DFT results

formula, theory, remark, "ETS − EIS, with the reactants adsorbed separately as the initial state [eV]"
surface reaction TiF₂(ads) + H(ads) → TiF(ads) + HF(ads) on Si-terminated C49 TiSi₂(021) (a < c < b setting), RPBE//rev-vdW-DF2, "the surface itself rearranges; the saddle is only one stage's, and another may be higher; DFT didn't follow the whole path", 1.61
step in which adsorbed CH₂CHCH and adsorbed O react to give adsorbed CHCHCH and adsorbed OH on Mo(110), r2SCAN+rVV10//rev-vdW-DF2, the same calculation in rev-vdW-DF2 missed its lab check, 1.37
the reaction NH3* + O* → NH2* + OH* on Al-terminated γ-TiAl(110), optB88-vdW//rev-vdW-DF2, the same calculation in rev-vdW-DF2 missed its lab check; the surface itself rearranges; a lower minimum lies just before the saddle, 1.19
the reaction H2O* + Cl* → HCl* + OH* on W(110), RPBE//rev-vdW-DF2, -, 1.35
step in which adsorbed Rh(CH₂CHCH₂)(CO)₂ and adsorbed O react to give adsorbed Rh(CH₂CHCH)(CO)₂ and adsorbed OH on Rh(111), rev-vdW-DF2, this method missed its lab check, 1.43
TiI_ads + H_ads -> Ti_ads + HI_ads on Al₃Ti(110) (Al-terminated), optB88-vdW//rev-vdW-DF2, the same calculation in rev-vdW-DF2 missed its lab check; a lower minimum lies just before the saddle, 2.22
the reaction H2O* + O* → 2 OH* on Ru(10-11), rev-vdW-DF2, this method missed its lab check, 0.38
NH₃(a) + Cl(a) → NH₂(a) + HCl(a) on tetragonal MoSi₂(112) (Si-terminated), optB88-vdW//rev-vdW-DF2, the same calculation in rev-vdW-DF2 missed its lab check; a lower minimum lies just before the saddle, 1.15
the reaction H2O* + F* → HF* + OH* on Co(0001), optB88-vdW//rev-vdW-DF2, the same calculation in rev-vdW-DF2 missed its lab check; the top lies below the separated reactants or products, 0.20
the reaction CCH2CH2CHCCH2CHC* + O* → CCH2CH2CCCH2CHC* + OH* on Ir(211), RPBE//rev-vdW-DF2, -, 1.53
surface reaction Al(C₂H₅)₂(ads) + TaBr₅(ads) → Al(C₂H₅)₂Br(ads) + TaBr₄(ads) on Al-terminated Al₃Ta(110), RPBE//rev-vdW-DF2, a lower minimum lies just before the saddle, 0.23
reaction H2* + Cl* → HCl* + H* on Si-terminated MnP-type RhSi(011) (axes b < a < c), optB88-vdW//rev-vdW-DF2, the same calculation in rev-vdW-DF2 missed its lab check, 1.09
step in which adsorbed CH₃CH(CH₃)NC(CH₃)NC(CH₂)CH₃ and adsorbed O react to give adsorbed CH₃CH(CH₃)NC(CH₃)NC(CH₂)CH₂ and adsorbed OH on Cu(111), RPBE//rev-vdW-DF2, -, 0.39
surface reaction MoO(NH)Cl₃(ads) + H(ads) → MoO(NH)Cl₂(ads) + HCl(ads) on Mo/N-terminated β-Mo₂N(001), rev-vdW-DF2, "this method missed its lab check; a much lower path may exist; only an estimate, as no saddle converged", 1.81
surface reaction MoOCl₄_ads + Si_ads → MoOCl₃_ads + SiCl_ads on Si-terminated Mo₃Si(110), optB88-vdW//rev-vdW-DF2, the same calculation in rev-vdW-DF2 missed its lab check, 0.67
conversion of Pt(CH₃)* + H* to Pt* + CH₄* on the Si termination of PtSi(011) (cell axes b < a < c), rev-vdW-DF2, "this method missed its lab check; the saddle is only one stage's, and another may be higher; DFT didn't follow the whole path", 0.85